First-principles data

With r2SCAN meta-GGA, we obtain for a Ga atom (bonded to 5 O; 3.74 Å from the defect) at interstitial H (charge -1; as H on metal; nearest metals Zn at 1.5 Å, In at 2.0 Å, In at 3.3 Å, Zn at 3.6 Å and In at 3.7 Å) in amorphous In-Ga-Zn-O (In:Ga:Zn = 1:1:2) (remark: such values missed their lab check; a learned potential made the glass; usually not the lowest form at this charge; includes a lasting rearrangement of the glass) a ⁷¹Ga C_Q of -20.8 MHz and an EFG asymmetry parameter η of 0.74.

Calculations on the gas-phase reaction SnMe3(NHiPr) → SnMe3 + NHiPr with ωB97M(2)//PBE0-D3(BJ) (remark: not checked against measurements) yield a DH_298 (bond dissociation enthalpy) of 305.4 kJ mol⁻¹.

With r2SCAN meta-GGA, we obtain for Cl in place of Si at the (011) twin boundary in C54-phase TiSi2 (0.88 nm⁻² solute, setting a < b < c) a closest Cl-Ti approach of 2.49 Å, a closest Cl-Si approach of 2.84 Å, a Bader charge on the chlorine solute of -0.82 e and a normal expansion relative to the clean grain boundary of 0.02 Å.

With r2SCAN meta-GGA, we obtain for an O atom (neighbours Ga at 1.82 Å (which has 4 O), In at 2.11 Å (6 O), In at 2.14 Å (6 O); 3.88 Å from the defect) at an O vacancy (charge 0; the missing O was bonded to 1 In and 2 Ga; nearest metals Ga at 1.6 Å, Ga at 1.8 Å, In at 2.2 Å, Ga at 3.2 Å and Ga at 3.5 Å) in amorphous In-Ga-O with In:Ga = 1:2 (remark: not checked against measurements; a learned potential made the glass; with the core hole its sign may differ) an O 1s XPS binding energy shift (initial-state approximation) referenced to the mean of all O sites in the defect-free film of -0.23 eV and an initial-state contribution to the O 1s binding energy shift, referenced to the same atom with no defect present of -0.64 eV.